DFT results

formula & system & functional & remark & result \\
\hline
amorphous SiO$_2$ surface with an OH density of 4.1 nm⁻² & reaction O-[C3H9Si]* + Hf(MeCp)2Me(OMe) → O-Hf(MeCp)2(OMe)* + [C3H9Si]Me (Hf(MeCp)2Me(OMe) = methoxo(methyl)bis(methylcyclopentadienyl)hafnium) at a full inhibitor layer of (dimethylamino)trimethylsilane (bound by SiMe3(NMe2) + H* → SiC3H9* + C2H7N; 2.8 per nm²), less one molecule per cell,, 1.45 nm² supercell & r2SCAN+rVV10 & not checked against measurements; a spectator ligand has slipped on or left its metal; one patch of a glass that a learned potential made; the slab has a lower form & ΔE, separated reactants → adsorbed products 0.50 eV \\
Al(C$_2$H$_5$)Cl* fragmentation step giving AlCl* + C$_2$H$_5$* on an IrAl(110) slab with an Al/Ir mixed termination & - & r2SCAN+rVV10//rev-vdW-DF2 & this method puts whole depositions too far uphill & ΔE of reaction with adsorbates at infinite separation -0.29 eV \\
the reaction Mo(PF2)2(PF3)2* → Mo(PF2)2(PF3)* + PF3* on Mo(110) & - & r2SCAN+rVV10//rev-vdW-DF2 & this method puts whole depositions too far uphill; a ligand is bound by another atom than usual & ΔE of reaction with adsorbates at infinite separation -0.53 eV \\
amorphous MoO$_3$, OH coverage 4.1 nm⁻² (native MoOx model) & reaction Ru(acac)2(CO)2 → Ru(acac)2(CO)* + CO (Ru(acac)2(CO)2 = bis(acetylacetonato)dicarbonylruthenium), 1.46 nm² supercell & optB88-vdW//r2SCAN+rVV10 & not checked against measurements; one patch of a glass that a learned potential made & reaction energy to the fully separated products, referenced to the separated reactants -0.34 eV \\
Al(CH$_3$CH(CH$_2$)CH$_3$)I2(ad) → AlI$_2$(ad) + CH$_3$CH(CH$_2$)CH$_3$(ad) on γ-TiAl(110) (Al termination) & - & r2SCAN+rVV10//rev-vdW-DF2 & this method puts whole depositions too far uphill; the slab's lower magnetic state isn't used & ΔE of reaction with adsorbates at infinite separation 0.15 eV \\
clean GaN(10-10) & reaction NH3(g) → NH2* + H* (dissociative adsorption; NH2 goes to the Ga atom and H to the N atom) at two bonded surface atoms (bare Ga and bare N), 1.32 nm² cell & r2SCAN+rVV10 & not checked against measurements; a state may be no true minimum & reaction energy from separated reactants to product -1.98 eV \\
breakdown of W(CH$_3$)Br already adsorbed on tungsten (110) into WBr* and CH$_3$* & - & RPBE//rev-vdW-DF2 & this method puts whole depositions too far uphill & ΔE of reaction with adsorbates at infinite separation 0.01 eV \\
the reaction ring-C5* → CCCCC* on Ru(10-15) & ring-C5: a ring of bare carbon atoms & rev-vdW-DF2 & not checked against measurements & ΔE of reaction with adsorbates at infinite separation -1.91 eV \\
H-terminated Si(001)-(2×1) with rebonded SB steps & reaction SiH2(g) + H* → SiH3* (insertion in a surface bond) at a surface Si atom that is rebonded to a step, 4.73 nm² surface cell & HSE06-D3(BJ)//r2SCAN+rVV10 & not checked against measurements; a structure isn't fully relaxed & reaction energy from separated reactants to product -3.03 eV \\
NH$_2$/NH-terminated amorphous Si$_3$N$_4$ (4.3 NH$_2$/nm², 4.3 NH/nm²) & reaction butanal → C4H8O* (in which the surface's Si-N bond parts), 1.16 nm² supercell & ωB97M-V//r2SCAN+rVV10 & not checked against measurements; its edge-sharing tetrahedra may be unusually reactive; one patch of a glass that a learned potential made; the slab has a lower form & ΔE, separated reactants → adsorbed products -1.63 eV \\
*CH$_3$C(C)CH$_2$ → *CH$_3$C(C)CH + *H over Rh(111) & - & r2SCAN+rVV10//rev-vdW-DF2 & not checked against measurements; the slab's lower magnetic state isn't used & ΔE of reaction with adsorbates at infinite separation -0.12 eV \\
reaction Ni(tmeda)Cl* + Al(CH3)2Cl2* → Ni(tmeda)(CH3)Cl* + Al(CH3)Cl2* on Al/Ni-terminated NiAl(110) & tmeda: tetramethylethylenediamine & RPBE//rev-vdW-DF2 & this method puts whole depositions too far uphill; a bond is so stretched that an adsorbate may be little more than its pieces & ΔE of reaction with adsorbates at infinite separation 0.39 eV \\
Ir(111) with 1.0 F per nm² on its terrace & etch step *IrF4 + *F → IrF5(g) (the Ir is an adatom, and takes F from the terrace), 1.02 nm² cell & r2SCAN+rVV10 & not checked against measurements; other bonds change too & ΔE to the adsorbed final state, prior to desorption 0.28 eV \\
bare amorphous InGaZnO4 & etch step *In + *OH + HCl(g) → *In-Cl + H2O(g) (HCl turning OH into H2O, with its Cl going to In; once the site has reacted with 1 HCl), 1.16 nm² cell & HSE06-D3(BJ)//r2SCAN+rVV10 & not checked against measurements; one patch of a glass that a learned potential made; other bonds change too; the reference surface relaxed to a lower form & energy of the separated products relative to the separated reactants -0.28 eV; energy of the adsorbed product state with respect to the separated reactants -1.48 eV; desorption energy of the gaseous reaction product 1.20 eV \\
reaction between adsorbed Pt(CH$_3$)$_2$ and one hydrogen adatom yielding surface-bound Pt(CH$_3$) and CH$_4$ on the Si-terminated (011) face of PtSi (axes chosen so that b < a < c) & - & RPBE//rev-vdW-DF2 & this method puts whole depositions too far uphill; a pose with a barely broken bond is lower & ΔE of reaction with adsorbates at infinite separation 0.01 eV \\
the reaction MoNBr3* → MoNBr2* + Br* on Mo/N-terminated β-Mo2N(001) & - & rev-vdW-DF2 & this method puts whole depositions too far uphill & ΔE of reaction with adsorbates at infinite separation -0.06 eV \\
clean Co(0001) & reaction CoCp2 → Co(C5H5)* + C5H5* (CoCp2 = bis(cyclopentadienyl)cobalt) at a full inhibitor layer of (dimethylamino)trimethylsilane (bound by SiMe3(NMe2) → SiC5H14N* + ½ H2; 2.0 per nm²), less one molecule per cell,, 1.47 nm² supercell & rev-vdW-DF2//r2SCAN+rVV10 & not checked against measurements; the inhibitors move aside, over an unknown barrier & ΔE, separated reactants → adsorbed products -1.99 eV \\
reaction Si3H8* → SiH3SiH2* + SiH3* on Si-terminated tetragonal MoSi2(112) precovered with 16.9 Si per nm² & surface cell area 1.24 nm² & RPBE//rev-vdW-DF2 & not checked against measurements; the surface itself rearranges; the layer rearranges into a lower form than its reference; the layer has a lower arrangement that the search missed & ΔE of reaction with adsorbates at infinite separation -1.55 eV \\
the reaction Co(acac)* + H* → Co* + Hacac* on Al/Co-terminated CoAl(110) & Hacac: acetylacetone (enol), acac: acetylacetonate & r2SCAN+rVV10//rev-vdW-DF2 & this method puts whole depositions too far uphill; the energy of spin polarization is rev-vdW-DF2's; the program warned about an electronic state; the slab's lower magnetic state isn't used & ΔE of reaction with adsorbates at infinite separation 1.23 eV \\
reaction Ta((CH3)3CN)(N(CH3)2)3* → Ta(N(CH3)2)3* + (CH3)3CN* on Si-terminated TaSi2(10-12) & - & rev-vdW-DF2 & this method puts whole depositions too far uphill & ΔE of reaction with adsorbates at infinite separation -1.43 eV \\
dissociation of adsorbed cyclo[C(CH$_2$CH$_3$)(SiCl)CHCHCHCH] into adsorbed EtCp and SiCl on the Ni-terminated δ-Ni$_2$Si(100) surface (lattice parameters b < a < c) & - & r2SCAN+rVV10//rev-vdW-DF2 & not checked against measurements & ΔE of reaction with adsorbates at infinite separation -0.19 eV \\
Ta(NH)I$_2$* + H* → Ta(NH)I* + HI* on the N-terminated ε-TaN(10$\bar{1}$1) surface & - & RPBE//rev-vdW-DF2 & this method puts whole depositions too far uphill & ΔE of reaction with adsorbates at infinite separation 2.20 eV \\
surface reaction SiCl$_2$CH$_3$(ad) → CH$_3$(ad) + SiCl$_2$(ad) on Si-terminated TiSi$_2$(021) (C49 phase, axis order a < c < b) & - & r2SCAN+rVV10//rev-vdW-DF2 & not checked against measurements & ΔE of reaction with adsorbates at infinite separation -0.32 eV \\
SiCl$_2$OC(CH$_3$)(CHC(CH$_3$)(O))* → SiClOC(CH$_3$)(CHC(CH$_3$)(O))* + Cl* on Si-terminated NiSi$_2$(111) & - & r2SCAN+rVV10//rev-vdW-DF2 & not checked against measurements & ΔE of reaction with adsorbates at infinite separation -0.07 eV \\